Simulation summary

| formula | case | functional | remark | d(Ge_attacked–Ge_leaving) [angstrom] | Ge(attacked)–O(molecule) distance [angstrom] | r(O_mol···H_transferred) [angstrom] | distance between the leaving Ge and the transferred H [angstrom] |
|---|---|---|---|---|---|---|---|
| glassy GeSe | reaction Ge-Ge + CH3OH → Ge-OCH3 + H-Ge of one molecule with one Ge-Ge bond, at one 2.6 Å bond picked as typical, with the attacked Ge bonded to 3 Se and 1 Ge, and the leaving Ge to 2 Se and 1 Ge at angles of 94° and 103° to the bond, in the product | r²SCAN+rVV10 | a learned potential made the glass; the attacked bond doesn't fully break | 2.50 | 1.88 | 3.31 | 1.54 |